Q: What does BEEF-vdW give for Co substituting for Cr (12-fold site) in Cr in Pm-3n (1 in 32) (remark: doubtful: it includes the strain energy of another functional's geometry)?
A: The energy of substitution is 0.00 eV.

Q: What does WC give for Ag replacing Cu in Ca2CuLa in P4mm (1/8 substitution) (remark: doubtful: it includes the strain energy of another functional's geometry)?
A: The energy of substitution is -0.46 eV.

Q: What does DFT-PBEsol give for Se replacing Te in Pb7S6Te in R-3m (1/4 substitution)?
A: The energy of substitution is -0.37 eV.

Task: estimate the DFT-r2SCAN result for Li replacing Cu in CoCuPdPt in P4mm (1/8 substitution).
Answer: energy of substitution -0.68 eV

Task: estimate the DFT-PBEsol result for Sn substituting for As in SrIr2As2 in I4/mmm (1 in 10).
Answer: energy of substitution 0.51 eV

Task: estimate the MS1 result for As substituting for Se (site 6 of 7) in W3MoSSe7 in Pm (1 in 14) (remark: doubtful: it includes the strain energy of another functional's geometry).
Answer: energy of substitution 1.56 eV

Q: What does DFT-r2SCAN give for Rb replacing Cs in Cs2F6KNi in Fm-3m (1/8 substitution)?
A: The energy of substitution is -0.28 eV.

Q: What does r²SCAN+SOC give for As replacing Zn in Ag2O4SiZn in Pc (1/4 substitution) (remark: doubtful: it includes the strain energy of another functional's geometry)?
A: The energy of substitution is 2.92 eV.

Q: What does rev-vdW-DF2 give for Bi replacing Al in AlPt3 in P4/mbm (1/8 substitution) (remark: doubtful: it includes the strain energy of another functional's geometry)?
A: The energy of substitution is 2.98 eV.

Task: estimate the r²SCAN+D3(BJ) result for Lu replacing Ti in 1T-titanium(IV) sulfide in P-3m1 (1/9 substitution).
Answer: energy of substitution -0.17 eV

Q: What does DFT-r2SCAN give for B replacing Ge in GeSe3Tl2 in P-1 (1/6 substitution)?
A: The energy of substitution is 1.33 eV.

Task: estimate the r²SCAN+D3(BJ) result for Si replacing Mo in 3R-molybdenum(IV) sulfide (1/12 substitution).
Answer: energy of substitution 4.28 eV

Task: estimate the GAM result for Ga replacing Mg (site 1 of 2) in magnesium orthosilicate in P-3m1 (1/12 substitution).
Answer: energy of substitution 3.35 eV

Q: What does DFT-PBEsol give for B replacing C (site 1 of 2) in dimolybdenum carbide in P-31m (1/9 substitution)?
A: The energy of substitution is 0.21 eV.

Q: What does DFT-PBEsol give for W substituting for Ta in TaNbNi2Al4 in Cm (1 in 4)?
A: The energy of substitution is 0.40 eV.

Q: What does DFT-r2SCAN give for Sn replacing P in CrVO4-type aluminum orthophosphate (1/8 substitution) (remark: doubtful)?
A: The energy of substitution is 7.07 eV.

Task: estimate the LAK result for Ba replacing Nb in rock salt niobium(IV) carbide (1/16 substitution) (remark: doubtful: it includes the strain energy of another functional's geometry).
Answer: energy of substitution 8.00 eV

Q: What does r²SCAN+rVV10 give for Ga substituting for Zr in Hf2Zr2VS10 in C2/m (1 in 4) (remark: doubtful: it includes the strain energy of another functional's geometry)?
A: The energy of substitution is 4.31 eV.

Task: estimate the DFT (LDA) result for Ga substituting for Nb in rhombohedral KNbO3 in R3m (1 in 9) (remark: doubtful: it includes the strain energy of another functional's geometry).
Answer: energy of substitution 7.12 eV

Task: estimate the optPBE-vdW result for vanadium replacing Mn in Cu3Au-type MnNi3 (1/8 substitution) (remark: doubtful: it includes the strain energy of another functional's geometry).
Answer: energy of substitution -0.64 eV

Task: estimate the r²SCAN+SOC result for Al replacing Ga in Ga4GeSb2Te in I-42m (1/16 substitution) (remark: doubtful: it includes the strain energy of another functional's geometry).
Answer: energy of substitution -0.05 eV

Q: What does DFT-r2SCAN give for Te replacing As (next to 1 Al and 3 Ga) in Al2AsGa2Sb3 in Pm (1/4 substitution) (remark: doubtful)?
A: The energy of substitution is 0.77 eV.

Task: estimate the DFT-PBEsol result for Ni replacing Cu in CoCuFeGe2 in P2/c (1/6 substitution).
Answer: energy of substitution -0.39 eV

Task: estimate the DFT-PBEsol result for Zr replacing vanadium (site 2 of 2) in O11SrTa2V2 in Cm (1/4 substitution).
Answer: energy of substitution 0.64 eV

Q: What does PET-OMat-S (machine-learned potential) give for Cl substituting for Se in InAlSe2 in I4/mcm (1 in 16)?
A: The energy of substitution is -0.60 eV.

Q: What does DFT-PBEsol give for Co replacing Ni in Mg5Ni in P-62m (1/6 substitution)?
A: The energy of substitution is 0.80 eV.

Q: What does AM05 give for As replacing P (next to 6 Cr and 3 Nb) in CrNbP in P31m (1/9 substitution) (remark: doubtful: it includes the strain energy of another functional's geometry)?
A: The energy of substitution is 1.39 eV.

Task: estimate the DFT-HSE06 result for Se substituting for Te (site 4 of 5) in CdHg3ZnTe5 in R3m (1 in 20).
Answer: energy of substitution -0.06 eV

Task: estimate the r²SCAN+SOC result for La replacing Ca in Ca6IrSr2 in Fm-3m (1/24 substitution) (remark: doubtful: it includes the strain energy of another functional's geometry).
Answer: energy of substitution -0.28 eV

Q: What does PET-OMAD-S+D3(BJ) (machine-learned potential) give for Sb replacing Sn in In2SSn in I-42d (1/8 substitution)?
A: The energy of substitution is -0.14 eV.

Q: What does DFT-PBEsol give for Ir replacing S in gallium(II) sulfide in R-3m (1/14 substitution) (remark: doubtful: it includes the strain energy of another functional's geometry)?
A: The energy of substitution is 4.12 eV.

Q: What does DFT-PBEsol give for P replacing Te (site 2 of 2) in Mo2Se2Te4W in P-6m2 (1/16 substitution) (remark: doubtful: it includes the strain energy of another functional's geometry)?
A: The energy of substitution is 0.27 eV.